Simulation summary

## triclinic Ga7As4Sb3 (space group P1, No. 1)
optPBE-vdW results
calculated energy of the lowest unoccupied state relative to the highest occupied state: 0.000 eV

## n = 2 Ruddlesden–Popper Sr3Ti2O7, substitutional Lu on the Sr site (12-fold site), site fraction 1/6
HSE results
calculated energy of the lowest unoccupied state relative to the highest occupied state: 0.000 eV

## trigonal calcium bismuth selenide (Ca2Bi2Se5) (space group P-3m1, No. 164), substitutional As on the Se site (next to 3 Bi), 5% As doping
HSE06+D3(BJ) results
calculated energy of the lowest unoccupied state relative to the highest occupied state: 0.000 eV

## trigonal SbS (space group P-3m1, No. 164), substitutional Bi on the Sb site (site 2 of 3), site fraction 1/18
HSE06+D3(BJ) results
calculated energy of the lowest unoccupied state relative to the highest occupied state: 0.134 eV

## pilsenite (Bi4Te3) (space group R-3m, No. 166), substitutional Y on the Bi site (6-fold site), site fraction 1/16
vdW-DF-cx results
calculated energy of the lowest unoccupied state relative to the highest occupied state: 0.074 eV

## rhombohedral barium nickel oxide (Ba6Ni5O15) (space group R32, No. 155), substitutional Fe on the Ni site (site 3 of 3), site fraction 1/5
HSE results
calculated energy of the lowest unoccupied state relative to the highest occupied state: 2.243 eV
total magnetic moment per cell: 4 μ_B
maximum atom-resolved spin moment: 1.947 μ_B

## beta-Y2Si2O7 (space group C2/m, No. 12), substitutional Pd on the Y site, site fraction 1/6
GW (G₀W₀@r2SCAN) results
calculated energy of the lowest unoccupied state relative to the highest occupied state: 2.865 eV

## trigonal Cd4Zn2Se5Te (space group P3m1, No. 156), neutral antisite Zn on the Cd sublattice (site 3 of 4), simulation box of 36 atoms
GGA-PBEsol results
calculated energy of the lowest unoccupied state relative to the highest occupied state: 0.022 eV

## PbHg3Te4 (space group P-43m), In substituting for Pb, 1 in 4
r²SCAN results
calculated energy of the lowest unoccupied state relative to the highest occupied state: 0.000 eV

## AgC2N3 (space group Pnma), Se substituting for C (site 2 of 2), 1 in 16
HSE results
calculated energy of the lowest unoccupied state relative to the highest occupied state: 2.163 eV

## niobium telluride (NbTe2), 2D form
r²SCAN results
calculated energy of the lowest unoccupied state relative to the highest occupied state: 0.000 eV

## monoclinic francium iridium oxide (Fr4IrO4) (space group C2/m, No. 12), neutral Ir vacancy defect, simulation box of 36 atoms
PBE0 results
remark: not the ground state
calculated energy of the lowest unoccupied state relative to the highest occupied state: 0.531 eV
total magnetic moment per cell: 7 μ_B
maximum atom-resolved spin moment: 0.988 μ_B

## W3MoS2Se6 (space group P3m1), Br substituting for S (next to 3 Mo), 25% Br
DFT-LDA results
calculated energy of the lowest unoccupied state relative to the highest occupied state: 0.000 eV

## trigonal InSb5Te9 (space group P3m1, No. 156), neutral Te vacancy defect (site 5 of 9), simulation box of 45 atoms
HSE06+D3(BJ) results
remark: doubtful: the run may have ended in a false, metastable or unconverged electronic or spin state
calculated energy of the lowest unoccupied state relative to the highest occupied state: 0.101 eV

## In2AlP2As (space group P3m1), Ru substituting for In (site 1 of 4), 1 in 16
HSE results
calculated energy of the lowest unoccupied state relative to the highest occupied state: 0.000 eV

## tetragonal Rb2LaNb2O7Cl (space group P4/mmm, No. 123), substitutional N on the O site (6-fold site), 7.14% N doping
HSE results
remark: doubtful: the cell's symmetry or starting geometry may have kept it from a lower structure
calculated energy of the lowest unoccupied state relative to the highest occupied state: 0.000 eV

## InSbTe2 (space group R-3m), Bi substituting for Te, 25% Bi
vdW-DF2 results
calculated energy of the lowest unoccupied state relative to the highest occupied state: 0.000 eV

## tetragonal tin sulfide (SnS2) (space group I-42d, No. 122), substitutional Bi on the Sn site, site fraction 1/10
DD-r2SCANH results
calculated energy of the lowest unoccupied state relative to the highest occupied state: 1.552 eV
total magnetic moment per cell: 1 μ_B
maximum atom-resolved spin moment: 0.161 μ_B

## monoclinic In2GaP2Sb (space group Cm, No. 8), substitutional Mg on the In site (next to 3 P and 1 Sb), site fraction 1/12
PBEsol+D3 results
calculated energy of the lowest unoccupied state relative to the highest occupied state: 0.000 eV

## 4H-Ge, substitutional vanadium dopant (site 2 of 2), site fraction 1/32
GGA-PBEsol results
remark: doubtful: the moment doesn't fit the electron count, so bands are partly filled on this k-mesh
calculated energy of the lowest unoccupied state relative to the highest occupied state: 0.000 eV

## orthorhombic cadmium mercury zinc telluride (CdHg4Zn3Te8) (space group Cmm2, No. 35), neutral Hg interstitial, simulation box of 32 atoms
DFT-LDA results
calculated energy of the lowest unoccupied state relative to the highest occupied state: 0.000 eV

## monoclinic barium hafnium oxide (BaHf2O5) (space group C2/m, No. 12), substitutional P on the O site (site 5 of 8), site fraction 1/30
HSE results
calculated energy of the lowest unoccupied state relative to the highest occupied state: 1.807 eV
total magnetic moment per cell: 1 μ_B
maximum atom-resolved spin moment: 0.498 μ_B

## TeBr4 (space group P-1), neutral Li interstitial, 30-atom cell
HSE06+D3(BJ) results
calculated energy of the lowest unoccupied state relative to the highest occupied state: 1.227 eV
total magnetic moment per cell: 1 μ_B
maximum atom-resolved spin moment: 0.532 μ_B

## antifluorite Na2Se, neutral Na vacancy defect, simulation box of 24 atoms
HSE results
remark: doubtful: the cell's symmetry or starting geometry may have kept it from a lower structure
calculated energy of the lowest unoccupied state relative to the highest occupied state: 0.000 eV

## monoclinic magnesium mercury telluride (Mg2Hg5Te7) (space group Cm, No. 8)
r2SCAN+D3(BJ)-ATM results
calculated energy of the lowest unoccupied state relative to the highest occupied state: 0.038 eV

## tetragonal calcium magnesium phosphide (CaMgP) (space group I4/mmm, No. 139), substitutional In on the Mg site, site fraction 1/10
HSE results
calculated energy of the lowest unoccupied state relative to the highest occupied state: 0.000 eV

## monoclinic In3Ga4AsSb6 (space group Cm, No. 8), substitutional S on the Sb site (site 1 of 6), site fraction 1/18
r²SCAN results
calculated energy of the lowest unoccupied state relative to the highest occupied state: 0.000 eV

## monoclinic Sr2CuP2O8 (space group C2/m, No. 12), substitutional As on the P site, site fraction 1/4
HSE results
remark: not the ground state
calculated energy of the lowest unoccupied state relative to the highest occupied state: 3.677 eV
total magnetic moment per cell: 2 μ_B
maximum atom-resolved spin moment: 0.768 μ_B

## Sb2S3, neutral Sb vacancy defect (site 2 of 2) in a sheet, simulation box of 30 atoms
HSE results
remark: doubtful: a missing or small moment may come from starting with too little spin, or none
calculated energy of the lowest unoccupied state relative to the highest occupied state: 0.000 eV

## In4NPAs2 (space group Pmm2), Ge substituting for P, 1 in 4
HSE results
calculated energy of the lowest unoccupied state relative to the highest occupied state: 0.000 eV

## stannite Cu2ZnSiTe4 (space group I-42m), Ir substituting for Zn, 1 in 4
HSE results
calculated energy of the lowest unoccupied state relative to the highest occupied state: 0.000 eV

## In5Al3As8 (space group R3m), Si substituting for As (site 3 of 8), 1 in 24
GGA-PBEsol results
remark: doubtful: it relaxed to a cell whose proportions differ from the given one's by over 8%
calculated energy of the lowest unoccupied state relative to the highest occupied state: 0.000 eV